HISS gives WCrB2 (space group I41md) a density of states within about 0.4 eV of the Fermi level of 0.281 states/eV per atom.

vdW-DF3-opt1 predicts that the (100) surface plane of Ga1 Ni4 Ta1 (space group C2/m) (thickness t = 6.4 Å) (remark: doubtful: it includes the strain energy of another functional's geometry) has a surface energy of 2.1 J/m².

r²SCAN predicts that the (010) surface plane of ordered Ga0.6Al0.4As0.8Sb0.2 (space group Cm) (thickness t = 4.1 Å) has a surface energy of 0.6 J/m².

r²SCAN gives Zr_W in Rh3 W1 (space group P63/mmc) (on 1 of 6 sublattice sites) a substitution energy of -2.0 eV.

PET-OMat-S (machine-learned potential) predicts that ordered Ta0.25Nb0.75AsSe (space group C2) has a bulk modulus of 104 GPa.

r²SCAN gives a neutral Cu interstitial in Li2CaThTe4 (space group P2/m) (32-atom cell, from the pure elements) a formation energy of 1.0 eV.

MEAM (force field) predicts that neutral V_Ni (site 1 of 2) in Ni (nickel) (space group R-3m) (vs. pure elements, 27 atoms/cell) has a formation energy of 1.5 eV.

TPSSh predicts that Se substituting for Bi (site 2 of 2) in BaBiO3 (space group R3) (1 in 8) has a net spin moment of the cell of 1 μB and a largest spin moment on one atom of 0.156 μB.

PBEsol gives Bi_In in Co2 In1 Mn1 N1 (space group P2/m) (on 1 of 6 sublattice sites) (remark: not the ground state) a density of states within about 0.4 eV of the Fermi level of 0.981 states/eV per atom, a spin polarisation near the Fermi level of -21.68 %, a net spin moment of the cell of 22.41 μB and a largest spin moment on one atom of 2.256 μB.

HSE06 gives the (110) surface plane of Cu3 Pt2 (space group P42/m) (thickness t = 8.2 Å) a work function of 4.7 eV.

PBEsol gives a slab model of the (001) surface of Pd8 Pt1 Sn2 (approximately 12 Å thick, indexed in the ordered unit cell, with Ni on the outermost Pd sites) a mean distance to the nearest neighbour of 2.579 Å, a height between the outermost atoms of 9.986 Å and a distance from a replaced site to the nearest atom of the rest of the film of 2.468 Å.

r²SCAN gives the (100) surface plane of Ge2 Si2 Ti5 W1 (space group Cmmm) (thickness t = 3.5 Å) a work function of 3.9 eV.

r²SCAN gives Co1 Ni6 Pt1 (space group Pmm2) a density of states within about 0.4 eV of the Fermi level of 1.274 states/eV per atom, a spin polarisation near the Fermi level of -76.96 % and a largest spin moment on one atom of 2.073 μB.

PET-OMat-S (machine-learned potential) gives the (010) surface plane of K2 Ni3 Se4 (space group Fddd) (thickness t = 10.4 Å) a surface energy of 0.7 J/m².

PBEsol predicts that Ag_Pd (13-fold site) in Pd6 Sn2 Te1 (space group P-62m) (on 1 of 18 sublattice sites) has a density of states within about 0.4 eV of the Fermi level of 0.361 states/eV per atom.

HSE12s gives A15 trivanadium silicide (space group Pm-3n) a computed band gap of 0.0 eV. In experiments on it, the band gap is 0 eV (a metal, no gap).

r²SCAN predicts that the (110) surface of Ra2PbTeO6 (space group Fm-3m) (9.2 Å film) has an electron affinity of 3.6 eV.

LDA gives Te_S in S2 Se5 Y5 (space group C2/m) (on 1 of 6 sublattice sites) (remark: doubtful: it includes the strain energy of another functional's geometry) a substitution energy of 1.8 eV.

r²SCAN gives the (100) surface of Zr2Zn3 (space group P4/mbm) (6.5 Å film) a density of states within about 0.2 eV of the Fermi level of 0.599 states/eV per atom.

HSE06+D3 gives a 2D form of S1 Se1 Zr1 (space group P2/m) (1-layer-thick film) a cleavage energy of 0.2 J/m².

LDA predicts that the (100) surface plane of Ca1 P1 Zr1 (space group P4/nmm) (thickness t = 18.5 Å) has a work function of 3.5 eV.

HSE06 gives neutral Ir_Y in In4 Ir2 Y3 (space group P-6) (27-atom simulation cell) a density of states within about 0.4 eV of the Fermi level of 0.412 states/eV per atom.

HISS gives GeO2 (germanium oxide) (space group Ama2) a computed widest gap near the Fermi level of 7.021 eV and a computed gap between filled and empty levels of 7.021 eV. Experiment gives GeO2 (rutile, P42/mnm) a band gap of 4.6 eV.

PBEsol predicts that the (11-20) surface plane of Cu1 La2 Ni1 O6 (space group R-3) (thickness t = 5.4 Å) has a density of states within about 0.2 eV of the Fermi level of 0.553 states/eV per atom, a spin polarisation near the Fermi level of -58.05 % and a largest spin moment on one atom of 0.666 μB.

r²SCAN+SOC gives Bi_Ge in Ge1 N1 Ta3 (space group Cmcm) (on 1 of 6 sublattice sites) a density of states within about 0.4 eV of the Fermi level of 0.406 states/eV per atom.

HSE06 predicts that Sn substituting for Ni in La2CoNiO6 (space group R-3) (1 in 4) has a computed widest gap near the Fermi level of 2.550 eV, a computed gap between filled and empty levels of 0.000 eV, a net spin moment of the cell of 4 μB and a largest spin moment on one atom of 1.420 μB.

HSE06 gives the (100) surface plane of Au1 Pt1 W1 (space group P4/nmm) (thickness t = 9.7 Å) a work function of 4.8 eV.

WC gives a neutral La vacancy in BaMg2LaCo (space group P4/mmm) (30-atom cell, from the pure elements) (remark: doubtful: it includes the strain energy of another functional's geometry) a formation energy of 2.1 eV.

PET-OMat-S (machine-learned potential) predicts that neutral Ni_Pd (next to 4 Co, 5 Ni and 3 Pd) in Co2 Ni3 Pd3 (space group Cm) (vs. pure elements, 24 atoms/cell) has a formation energy of 0.0 eV.

r²SCAN predicts that VFe6Ga (space group P4/mmm) (remark: doubtful) has a lattice constant a of 4.062 Å and a lattice constant c of 5.880 Å.

r²SCAN gives Bi_Sn (site 2 of 2) in Cd1 Se4 Sn3 (space group P4/mmm) (on 1 of 12 sublattice sites) a lattice constant a of 4.216 Å, a lattice constant c of 11.88 Å, a mean distance from the doped site to its 6 nearest neighbours of 2.977 Å and a change in volume per atom of 0.576 %.

GAM predicts that the (010) surface plane of Al5 Co2 Rh2 Ru1 (space group Cm) (thickness t = 8.2 Å) (remark: doubtful: it includes the strain energy of another functional's geometry) has a surface energy of 2.7 J/m².